First-principles data

formula, space group, system, functional, remark, result
Mo5Si3, #140, "silicon atoms randomly occupying molybdenum lattice sites, 6.2 per 100 lattice sites, or 10% of the Mo sites, atoms at rest, averaged over directions", PBEsol + Kubo-Greenwood, "not checked against measurements; may be somewhat high, as the method gives the perfect crystal a resistivity too", residual resistivity 134 μΩ cm; residual resistivity per defect concentration 21 μΩ cm per % of sites
Mo2N, #141, Mn_i, optB86b-vdW on r²SCAN geometries, "not checked against measurements; the host's order may not be its lowest; the perfect host can distort, which makes this less sure; a lower, rearranged form of the interstitial may be missing", solution energy (against bulk Mn) 3.78 eV
"Cl-terminated Si(100)-(2×1), one Cl per dimer atom", -, "etch step (*Si)2(*SiCl)Si• + IF5(g) → (*Si)2(*SiCl)SiF + IF4(g) (the dangling bond taking F from IF5), 1.18 nm² cell", RPBE//r²SCAN+rVV10, not checked against measurements; its electronic state is in doubt, "reaction energy (from the separated reactants to the adsorbed products, before desorption) -1.85 eV; desorption energy of the gaseous product -0.09 eV"
"bare cubic TaN(100), distorted", -, "surface Ta atom (bonded to 5 N, and to O of the adsorbate; 0.5 Å below the adsorbate-free surface's top heavy atom) beside reacted acetic acid (split into C2H3O (on Ta) and OH (on Ta)), coverage 0.65 per nm²", RPBE ΔSCF on r²SCAN+rVV10 geometries, "its lab check passed, but had no case like this; the thin slab distorts; the surface is metastable, as it has a lower form; the slab is probably too thin, so it may be 0.4 eV off; its calibration, in a metal, may not carry over; other products may be lower", "core-level Ta 4f7/2 binding energy (from the Fermi level, calibrated to one measured line) 24.23 eV"
"Mo adatom on a free-standing 1T-ZrS2 monolayer with a nearest-neighbour S divacancy across the layer, one vacancy in the top and one in the bottom face", -, -, RPBE on r²SCAN+rVV10 geometries, not checked against measurements; may not be converged; the empty opening is metastable; assumes that the spin changes freely, barrier to pass through the sheet from its deepest site 1.43 eV
Si-Si bond scission in adsorbed Si2 to give 2 Si* on Mo(321), -, -, harmonic transition-state theory on RPBE//rev-vdW-DF2, -, "log10 of the backward rate constant in s⁻¹ (300 °C, per site at unit coverages) 8.4"
zinc-blende SiGe, #216, "V_Si–V_Si, an ordered alloy, net spin 1 μB at charge +1 and 0 μB at charge 0", HSE, "the same atoms are lower as another defect; it has rearranged away from the named sites; the spin is unsure; may be a broken-symmetry spin state; from an extrapolated curve; such barriers missed their lab check, and real ones can be far lower", classical capture barrier from the configuration-coordinate curves (electron capture at charge +1) 1.87 eV
amorphous indium gallium zinc oxide with an atomic ratio of In:Ga:Zn = 3:1:2, -, "Zn atom (bonded to 4 O; 3.42 Å from the defect) at an O vacancy (charge +2; the missing O was bonded to 3 In and 1 Zn; nearest metals In at 2.4 Å, In at 2.4 Å, In at 2.4 Å, Zn at 2.9 Å and In at 3.2 Å)", LAK on r²SCAN geometries, such values missed their lab check; a learned potential made the glass, quadrupole coupling C_Q of ⁶⁷Zn 34.3 MHz
ZrB2, #191, "vacancy-mediated nickel diffusion, on Zr's site, paired with a vacancy of Zr", optB86b-vdW on r²SCAN geometries, not checked against measurements; an upper bound; a lower path may be missing; activation energies built on it missed their lab check, migration barrier (within the (001) plane) 4.04 eV; top of the highest hop in which the guest moves (above the lowest guest-vacancy pair) 0.82 eV
"free-standing HfO2 slab (parent phase: polar orthorhombic Pca21, orientation: (001), cation layers: 6)", -, "polar axis c, 1×2 cell, with 2 × (OH⁻ added on the positive face and H⁺ added on the negative face), doped with 1 Ti for Hf per 52 Å² cell, dopants in the outermost cation layer at the polarization's positive face", r²SCAN on r²SCAN+rVV10 geometries, not checked against measurements; sensitive to the arrangement of H, change on doping in the vacuum-level step (polarization's positive face minus polarization's negative face) -0.11 eV
HfCoP, #62, "r2SCAN structure, axes b < a < c", HSE, "its Fermi surface is small, so slight doping could change this greatly", ballistic conductance per area (across the (111) plane) 0.0448 ×10¹⁵ S/m²
melt-quenched amorphous InGaZnO4 (quench rate 270 K/ps), -, "In atom (bonded to 6 O; 3.65 Å from the defect) at an O vacancy (charge 0; the missing O was bonded to 2 In and 1 Ga; nearest metals In at 1.7 Å, In at 2.1 Å, Ga at 2.4 Å, Ga at 3.1 Å and Ga at 3.4 Å)", r²SCAN, "such values missed their lab check, which had only other elements; a learned potential made the glass; the structure isn't a minimum in HSE06", quadrupole coupling C_Q of ¹¹⁵In -179 MHz; field-gradient asymmetry η 0.22
wurtzite-type AlN with yttrium substituted on 16.7% of the cation sites, -, "(0001) film at -3% biaxial strain, one quasi-random Al40Y8N48 cell, single domain", GGA-PBEsol, the same calculation in r2SCAN+rVV10 missed its lab check, "piezoelectric constant d33,f of a clamped film (along its normal) 3.68 pm/V"
TiAl3, I4/mmm, "Ag on Ti's site, rich limits set by the pure elements or spontaneous vacancies, ignoring other compounds", PBEsol on r²SCAN geometries, not checked against measurements, "solution energy (Ti-rich, Ag from bulk Ag) 1.96 eV; solution energy (Al-rich, Ag from bulk Ag) 0.34 eV"
amorphous HfO2 with 6.7 OH per nm², -, "C atom (bonded to 3 H and N; one of 6 alike) of intact adsorbed HfCp(NMe2)3, coverage 0.84 per nm²", r²SCAN on r²SCAN+rVV10 geometries, "one small patch, and a learned potential made the glass; at best metastable, as a reacted form is lower; a bond of the surface opens", "Bader charge of C (ground state) 0.41 e; Bader charge of C (with the core hole, counting its charge) -0.76 e; adsorbate's gain of Bader electrons with the core hole (which overstates the charge transfer) 0.12; range of the initial-state C 1s shifts over the like atoms (highest less lowest) 0.52 eV"
bare Ru(0001) versus amorphous HfO2 with 6.7 OH per nm², -, "initial uptake of HfCl4 after the inhibitor diethyl sulfide (100 Pa; a full layer wherever it stays), precursor at 10 Pa", transition-state theory on r²SCAN+rVV10 (no better than guessing on published processes), "this method missed its lab check on sticking probabilities; first steps on ideal surfaces, not a film's selectivity; one patch of a glass that a learned potential made; this approach missed its lab check on selectivity; uptake on HfO2 may be too high; uptake on Ru(0001) is rough", log10 of the uptake rate on Ru(0001) over that on HfO2 (150 °C) 0.0